Computed values

crystal, symmetry, case, method, result
Mg2LaZn3, P6/mmm, "Cu substituting for Mg, 1 in 12", vdW-DF2, density of states within about 0.4 eV of the Fermi energy 0.557 states/eV per atom
Zr4Ru, P-1, -, DFT-LDA, density of states within about 0.4 eV of the Fermi energy 1.114 states/eV per atom
ScTe, P63/mmc, "Mn substituting for Sc, 1 in 16", DFT (PBEsol), density of states within about 0.4 eV of the Fermi energy 0.632 states/eV per atom; spin polarization around the Fermi energy -4.62 %; net μ_spin per cell 4.471 Bohr magnetons; maximum site-projected spin moment 3.922 Bohr magnetons
delta-Al3Ni2, P-3m1, "Cr substituting for Al (6-fold site), 1 in 18", mBEEF, density of states within about 0.4 eV of the Fermi energy 0.342 states/eV per atom; spin polarization around the Fermi energy 12.87 %; net μ_spin per cell 3.735 Bohr magnetons; maximum site-projected spin moment 3.415 Bohr magnetons
YNiIn, P31m, "substitutional Sc on the Y site, 1 in 9", rev-vdW-DF2, density of states within about 0.4 eV of the Fermi energy 0.711 states/eV per atom
MgCu4Zn3, P4/mmm, -, BEEF-vdW, density of states within about 0.4 eV of the Fermi energy 0.252 states/eV per atom
Ir2CoPt, P4mm, -, r2SCAN meta-GGA, density of states within about 0.4 eV of the Fermi energy 1.003 states/eV per atom; spin polarization around the Fermi energy -17.11 %; maximum site-projected spin moment 1.924 Bohr magnetons
BaMgGa4, P6/mmm, -, SOGGA11, density of states within about 0.4 eV of the Fermi energy 0.484 states/eV per atom
La2RhSe, R-3m, "Cl substituting for Se, 1 in 7", r2SCAN meta-GGA, density of states within about 0.4 eV of the Fermi energy 0.524 states/eV per atom
Ti3Pd, Pm-3n, "Pt substituting for Pd, 1 in 8", HSEsol, density of states within about 0.4 eV of the Fermi energy 0.852 states/eV per atom
Ni5GeSi, P4/mmm, "neutral Si-on-Ge antisite, 28-atom cell", DFT-LDA, density of states within about 0.4 eV of the Fermi energy 0.463 states/eV per atom
Ti2Te, C2/m, -, v2-sregTM, density of states within about 0.4 eV of the Fermi energy 0.973 states/eV per atom